Calculated properties

| Formula | Symmetry | System | Functional | Ionization potential [eV] |
|---|---|---|---|---|
| tantala (Ta2O5) | Cmmm | (010) face, slab thickness = 19.5 Å | PBEsol | 5.65 |